Simulation summary

According to SevenNet-0 (machine-learned potential), AgPtTi4 (Cmmm) has a Voigt–Reuss–Hill shear modulus of 20.87 GPa, an isotropic Young's modulus in the Voigt–Reuss–Hill (VRH) scheme of 59.77 GPa, a Voigt-Reuss-Hill Poisson ratio ν_VRH of 0.432, a polycrystalline longitudinal sound velocity of 4.621 km/s, a polycrystalline transverse sound velocity of 1.601 km/s and a θD^el of 211.5 K.
At the DFT (r2SCAN) level, MoCu4 (R-3m) (on the lattice of MoPd4) (remark: without LO-TO splitting) shows an ω_max(Γ) of 155 1/cm.
According to PET-MAD-S 1.6+D3(BJ) (machine-learned potential), Mg3PI3 (Pm) has an incompressibility of 22 GPa.
According to hybrid DFT (HSE06), ZnMg4Ag (Cmmm) has a volume per atom of 19.8 Å3/atom.
At the hybrid DFT (HSE06) level, β-Ge3N4 (P63/m) (-3% biaxial strain in the (10-10) plane) shows a computed energy gap of 3.91 eV.
According to SCAN, HfTa2SiC4 (P3m1) has a density of states within about 0.2 eV of the Fermi energy of 0.329 states/eV per atom.
According to vdW-DF-cx, Rh6Lu2YCa3 (Cmmm) has a computed energy gap of 0.00 eV.
At the DFT (PBEsol) level, CuNa2SbS4 (I-42m) shows a formation energy of -0.53 eV atom⁻¹.
According to DFT (PBEsol), TiCu2Al (Fm-3m) (-1.6% biaxial strain in the (001) plane) has a lowest Γ-point phonon frequency excluding acoustic modes (imaginary reported as negative) of 146.2 1/cm.
According to mTASK, BeNaP (P-6m2) has a mh* (harmonic average over directions) of 0.428 mₑ.
According to DFT-LDA, ordered Sn0.5Ge0.5S2 (P-42c) has a computed lowest direct bandgap of 0.994 eV.
According to LAK, BaB2HfO6 (R-3) has a mh* (harmonic average over directions) of 4.148 mₑ.